DFT results

At the r2SCAN, from the Fermi surface level, tetragonal TiCo$_2$Ni (P4/mmm, tetragonal) shows a mean plasma energy ħω_p of 3.98 eV.

According to DFT-r2SCAN, ScFeB2 (Pnma) has a largest local moment of 1.30 Bohr magnetons, a J$_s$ of 0.30 T, a magnitude of the spin polarization at the Fermi level of 37 % and an energy of the lowest non-ferromagnetic order relative to the ferromagnetic state of 20 meV per magnetic atom.

According to r2SCAN+rVV10, orthorhombic InHfS$_3$Cl (Pmma, orthorhombic) has an electron DOS mass of 1.42 m₀, an electron effective mass in the lightest direction of 0.44 m₀, a heaviest principal electron mass of 3.86 m₀, a vertical energy gap from the conduction band edge to the next band up of 0.02 eV, a hole DOS mass of 1.22 m₀ and a minimum eigenvalue of the hole effective-mass tensor of 0.23 m₀.

At the r2SCAN+rVV10 level, orthorhombic TlC$_2$O$_2$ (Fmmm, orthorhombic) shows an average volume per atom of 16.5 Å^3/atom.

At the DFT-r2SCAN level, orthorhombic Ca$_2$HfO$_4$ (Pbam, orthorhombic) shows a magnetization M of 0.00 μB/atom.

At the vdW-DF-cx level, BaCdS2 (Cmc21) shows a computed E$_g$^dir of 1.73 eV.

At the r2SCAN+rVV10 level, tetragonal CsSn$_2$Br$_5$ (I4/mcm, tetragonal) shows a VB1–VB2 splitting at the VBM of 0.27 eV, a minimum CB to CB+1 separation ΔE$_{min}$ around the CBM of 0.45 eV and a minimum splitting between the top two valence bands near the VBM of 0.00 eV.

According to PBEsol with the coupling to phonons, C15 CaPd$_2$ (Fd-3m, cubic) has a γ of 6.08 mJ/(mol K²).

At the r2SCAN+rVV10 level, tetragonal CuGa$_3$P$_2$S$_2$ (P-4m2, tetragonal) shows an average volume per atom of 19.2 Å^3/atom.

At the r2SCAN, for the best-conducting or the mean polarisation level, cubic SrPd$_3$ (Pm-3m, cubic) (remark: above a zero of ε1 at 0.87 eV that is too damped to count) shows a lowest plasmon energy ħω_p (highest-conductivity or averaged polarization) of 8.19 eV.

According to DFT-HSE06, orthorhombic KAuSe (Cmcm, orthorhombic) has a computed E$_g$^dir of 2.98 eV and a crystal density of 5.52 g/cm^3.

According to r2SCAN+rVV10, hexagonal Ba$_3$AsN (P6$_3$/m, hexagonal) has an average volume per atom of 30.1 Å^3/atom.

According to r2SCAN+rVV10, trigonal Pd$_3$C$_2$O$_2$ (P-31m, trigonal) has an energy width of the hyperbolic regime of 0.73 eV, a metric chroma (C*) of 8, a lightness index L* of 69, a CIE a* of -2, a b* value of 8 and a minimum ħω_p over polarizations of 0.10 eV.

According to DFT-r2SCAN, orthorhombic MgNb$_2$O$_4$ (Imm2, orthorhombic) has a crystal density of 5.73 g/cm^3, an energy relative to the most stable decomposition products of 48 meV atom⁻¹ and a crystal binding energy relative to isolated atoms of 6.41 eV/atom.

In experiments on TiOCl (Pmmn), the density is 3.14 g/cm³ (FeOCl type, 293 K, pycnometry). According to DFT-r2SCAN, TiOCl (Pmmn) has a crystal density of 3.12 g/cm^3, an energy relative to the most stable decomposition products of -15 meV atom⁻¹ and a crystal binding energy relative to isolated atoms of 5.57 eV/atom.

At the r2SCAN+rVV10 level, cubic RaPoO$_3$ (Pm-3m, cubic) shows a magnetization M of 0.00 μB/atom.

At the DFT-r2SCAN level, monoclinic Li$_4$TiGeO$_6$ (C2/m, monoclinic) shows a crystal density of 3.94 g/cm^3, an energy relative to the most stable decomposition products of 3 meV atom⁻¹ and a crystal binding energy relative to isolated atoms of 5.16 eV/atom.

At the a calculation of effective masses (r2SCAN on HSE06's structure, without spin-orbit coupling) level, monoclinic LiZnBO$_3$ (C2/c, monoclinic) shows a minimum eigenvalue of the hole effective-mass tensor of 1.99 m₀, a highest hole effective mass in any crystal direction of 26.28 m₀, a VB1–VB2 splitting at the VBM of 0.21 eV, a minimum CB to CB+1 separation ΔE$_{min}$ around the CBM of 1.17 eV, a minimum splitting between the top two valence bands near the VBM of 0.00 eV and an energy separation between the CBM and the opposite-spin conduction band edge of 0.00 eV.

At the DFT-r2SCAN level, hexagonal Tb$_3$CuGeO$_7$ (P6$_3$, hexagonal) shows an ε(0) of 16.0.

According to DFT-r2SCAN, tetragonal TcIrPtBe (P4mm, tetragonal) has a magnetization M of 0.00 μB/atom.

At the rev-vdW-DF2 level, rhombohedral Ge$_2$TeI$_2$ (R-3m, rhombohedral) shows an average volume per atom of 32.2 Å^3/atom.

At the DFT-HSE06 level, monoclinic CsRbPb$_2$Br$_6$ (Pm, monoclinic) shows a computed E$_{gap}$ of 2.59 eV.

According to DFT-HSE06, orthorhombic Cd$_3$I$_4$Cl$_2$ (Pmmn, orthorhombic) has a computed E$_g$^dir of 3.45 eV.

At the isotropic Eliashberg theory in PBEsol level, tetragonal BaPdPtIn$_2$ (I4mm, tetragonal) shows a superconducting transition temperature from isotropic Eliashberg theory of 0.2 K.

According to DFT-PBEsol, tetragonal BaPdH$_2$ (P4/mbm, tetragonal) has a magnetization M of 0.00 μB/atom.

At the DFT-PBEsol level, hexagonal Zr$_6$TcSb$_2$ (P-62m, hexagonal) shows an E$_f$ of -0.57 eV/atom.

According to DFT-r2SCAN, tetragonal Bi$_2$CdTa$_2$O$_9$ (I4/mmm, tetragonal) has a magnetization M of 0.00 μB/atom.

According to r2SCAN+rVV10, RbMnS2 (C2/c) has a VB1–VB2 splitting at the VBM of 0.48 eV, a minimum CB to CB+1 separation ΔE$_{min}$ around the CBM of 1.82 eV and a minimum splitting between the top two valence bands near the VBM of 0.23 eV.

According to r2SCAN+rVV10, monoclinic LiCuO$_2$ (C2/m, monoclinic) has an average volume per atom of 9.1 Å^3/atom.

At the DFT-r2SCAN level, SrAl2Ge2 (P-3m1) shows a highest Γ-point phonon frequency without LO–TO splitting of 311 1/cm, a wavenumber of the softest optical phonon of 82 1/cm and a frequency of Sr vibrating in phase with its periodic images of 108 1/cm.

According to DFT-PBE, orthorhombic Ti$_3$Rh$_5$ (Cmmm, orthorhombic) has a magnetization M of 0.00 μB/atom.

At the G₀W₀@r2SCAN (with r2SCAN's spin-orbit coupling added) level, monoclinic TaVO$_5$ (Cc, monoclinic) shows a computed direct QP gap (G₀W₀+SOC) of 4.23 eV and a computed difference between the direct and fundamental band gaps (G0W0+SOC) of 0.16 eV.